* RbGaPH [P3m1]: r2SCAN meta-GGA rms vibrational amplitude of rubidium along a single axis at T = 298 K 0.154 Å, rms vibrational amplitude of gallium along a single axis at T = 298 K 0.103 Å, rms vibrational amplitude of phosphorus along a single axis at T = 298 K 0.110 Å, rms vibrational amplitude of hydrogen along a single axis at T = 298 K 0.185 Å